First-principles data

Task: estimate the LC-ωPBE-D3(BJ)/SMD//B3LYP-D4 result for the attack of HF in water that breaks the Si-Si bond of Si(OH)₃-Si(GeH₃)₃ (a model cluster for SiGe) (3 further explicit waters, etchant at 1 mol/L, an alternative to the lowest path found, associative path) (remark: this method missed its lab check).
Answer: Gibbs free energy of activation ΔG‡ at 25 °C for the greatest climb from the reactants or any previously reached minimum 82.3 kJ/mol

Q: What does r²SCAN on HSE06 geometries give for Rhᵢ in baddeleyite-type hafnium oxide (charge 0, spin 1/2, about C1 symmetry, nucleus: Hf with 7 O at 2.04 to 2.35 Å, 2.9 Å from the atom with the most spin) (remark: this charge is never the stable one)?
A: The net spin within the atom's Voronoi cell is -0.008 electrons.